DFT results

Task: estimate the vdW-DF3-opt2 result for a (111) slab of tungsten dioxide (Fm-3m, No. 225) (d_slab = 14.1 Å).
Answer: WF 3.83 eV
In experiments on WO2 (P21/c), the work function is 4.95 eV.

Q: What does DFT (r2SCAN) give for a (110) slab of MgPt2Ta (P4/mmm, No. 123) (d_slab = 10.1 Å)?
A: The surface formation energy is 2.06 J m⁻².

Task: estimate the hybrid DFT (HSE06) result for calcium nitride (R-3c, No. 167).
Answer: calculated max. energy gap near EF 1.730 eV and calculated energy separation between the highest filled and lowest empty states 1.730 eV
In experiments on Ca3N2 (α, anti-bixbyite, Ia-3), the band gap is 1.55 eV.

Task: estimate the DFT (PBEsol) result for Co3Zn (R-3m, No. 166).
Answer: B0 197 GPa

Task: estimate the DFT (PBEsol) result for a neutral oxygen interstitial defect in GaMg14Nb (P-6m2, No. 187) (32-atom simulation cell).
Answer: average DOS within approximately ±0.4 eV of the Fermi level 0.443 states/eV per atom

Q: What does HISS give for body-centered tetragonal gallium?
A: The average DOS within approximately ±0.4 eV of the Fermi level is 0.335 states/eV per atom.

Task: estimate the OFR2 result for cadmium replacing indium in In2Ir2Sr (I4/mmm, No. 139) (1 out of 10).
Answer: average DOS within approximately ±0.4 eV of the Fermi level 0.507 states/eV per atom

Task: estimate the HSEsol result for a (110) slab of AlCo5Ga4 (P4/mmm, No. 123) (d_slab = 4.0 Å) (remark: doubtful).
Answer: WF 4.43 eV

Q: What does hybrid DFT (HSE06) give for gallium replacing zinc (site 2 of 4) in HgSSe2Zn2 (Pm, No. 6) (1 out of 8)?
A: The calculated max. energy gap near EF is 0.875 eV and the calculated energy separation between the highest filled and lowest empty states is 0.000 eV.

Task: estimate the DFT (LDA) result for Ba2Cu3NiP8 (P-4m2) (remark: doubtful: it includes the strain energy of another functional's geometry).
Answer: ΔH_mix relative to BaNi2P4 (I4/mmm) and BaCu2P4 (I4/mmm) -15.59 meV per atom

Task: estimate the DD-r²SCANH result for rhenium replacing silicon in beta-cristobalite silica (I-42d, No. 122) (1 out of 16).
Answer: calculated energy separation between the highest filled and lowest empty states 5.984 eV, net spin magnetic moment per cell 1 Bohr magnetons and maximum atom-resolved spin moment 0.574 Bohr magnetons

Task: estimate the DFT (r2SCAN) result for magnesium replacing tin in paolovite (Pd2Sn) (1 out of 8).
Answer: energy of substitution -0.52 eV

Q: What does rev-vdW-DF2 give for GaInZn (C2/m, No. 12) (remark: doubtful: it includes the strain energy of another functional's geometry)?
A: The ΔHf is 0.05 eV/atom.

Task: estimate the hybrid DFT (HSE06) result for PbSnTe2 (R-3m, No. 166).
Answer: calculated band-gap energy 0.69 eV

Task: estimate the DFT (PBEsol) result for FrRb2TaTe4 (I-42m, No. 121).
Answer: electron effective mass m* 0.76 m₀

Task: estimate the r²SCAN+rVV10 result for Sb substituting for S (5-fold site) in SrSnS3 (Cmcm) (1 in 18).
Answer: calculated max. energy gap near EF 0.297 eV and calculated energy separation between the highest filled and lowest empty states 0.297 eV

Q: What does DFT (r2SCAN) give for neutral tin on the selenium site (site 1 of 3) in Pb4Se3Sn2Te3 (P1, No. 1) (24-atom host supercell, chemical potentials taken from the elemental phases) (remark: doubtful: it includes the strain energy of another functional's geometry)?
A: The E_f is 2.46 eV.

Q: What does DD-PBE0 give for the neutral fluorine self-interstitial in F6FrRu (R-3m, No. 166) (24-atom simulation cell)?
A: The calculated max. energy gap near EF is 6.580 eV, the calculated energy separation between the highest filled and lowest empty states is 6.580 eV, the net spin magnetic moment per cell is 10 Bohr magnetons and the maximum atom-resolved spin moment is 2.011 Bohr magnetons.

Q: What does DFT (PBEsol) give for the (010) surface of Y5S6 (C2/m) (5.8 Å film)?
A: The WF is 3.00 eV.

Q: What does hybrid DFT (HSE06) give for C substituting for N (site 3 of 4) in Sc7AlN8 (P2/m) (1 in 16)?
A: The calculated max. energy gap near EF is 0.568 eV and the calculated energy separation between the highest filled and lowest empty states is 0.000 eV.

Q: What does r²SCAN+D4 give for a (11-20) slab of AuCuGa2O4 (P-6m2, No. 187) (d_slab = 7.5 Å)?
A: The E_vac − E_CBM is 4.14 eV.

Q: What does DFT (r2SCAN) give for a 2D slab of Sb3ScSe4Te2 (remark: doubtful)?
A: The ionization potential is 5.85 eV.

Task: estimate the hybrid DFT (HSE06) result for a neutral Nb vacancy in NbCr (Pm-3m) (32-atom cell, Cr-rich) (remark: doubtful: it includes the strain energy of another functional's geometry).
Answer: E_f 5.96 eV

Task: estimate the DFT (r2SCAN) result for a neutral Mo-on-Ti antisite (next to 11 Mo and 3 Ti) in Ti3Mo13 (Amm2) (32-atom cell, Ti-rich).
Answer: E_f 0.34 eV